Simulation summary

Zn4As2Se [Cmcm]
functional: r2SCAN
lattice parameter a: 6.635 Å
b lattice parameter: 11.20 Å
unit-cell parameter c: 7.981 Å

monoclinic Al3Ca4GaO10 [Cm]
functional: r2SCAN
effective mass of electrons: 0.47 m_e

CuIn2La, film with its surfaces parallel to the (001) planes, ~11 Å thick, indexed on the ordered crystal's axes
functional: v2-sregTM
calculated band-gap energy: 0.0 eV

hexagonal tantalum nitride [P-62m], substitutional chromium impurity at the tantalum site (Cr_Ta) (6-fold site), x_Cr = 5.56%
functional: HISS
remark: doubtful: the cells may differ in a second way, such as a distortion that only some of them made, so their differences needn't come from the stated change
net spin magnetic moment per cell: 2.357 Bohr magnetons
largest local magnetic moment (spin contribution): 2.535 Bohr magnetons

(110) orthorhombic Fr2Te3 surface [Cmc21], thickness t = 20.8 Å
functional: r2SCAN
ionisation energy: 4.1 eV

Ta4ReMo2Ir [Pmmm]
functional: PBEsol
formation energy: -0.4 eV atom⁻¹

hexagonal zirconium triiodide [P63/mcm], substitutional tellurium impurity at the iodine site (Te_I), x_Te = 16.7%
functional: r2SCAN+D3(BJ)
lattice parameter a: 7.279 Å
unit-cell parameter c: 6.726 Å
mean dopant–neighbour distance over the 2 closest atoms: 2.778 Å
change in average atomic volume: 0.769 %

(001) orthorhombic IrRu surface [Pmma], thickness t = 4.7 Å
functional: HSE06
WF: 5.4 eV

(11-20) rhombohedral BaGePd2 surface [R-3m], thickness t = 8.7 Å
functional: r2SCAN+rVV10
WF: 3.3 eV

monoclinic S5Sc6Se [C2/m], substitutional phosphorus impurity at the sulfur site (P_S) (site 2 of 3), sublattice concentration 1/20
functional: r2SCAN+D3(BJ)
substitution energy E_sub: 0.7 eV

triclinic sodium tricyanomethanide [P-1], substitutional boron impurity at the carbon site (B_C) (site 2 of 4), x_B = 12.5%
functional: r2SCAN
remark: doubtful: the run may have ended in a false, metastable or unconverged electronic or spin state
net spin magnetic moment per cell: 0.333 Bohr magnetons
largest local magnetic moment (spin contribution): 0.054 Bohr magnetons

Nb6AlGaC2 [Amm2]
functional: SOGGA
remark: doubtful: it includes the strain energy of another functional's geometry
enthalpy of mixing ΔH_mix from the Cmcm end members Nb3GaC and Nb3AlC: -0.099 meV atom⁻¹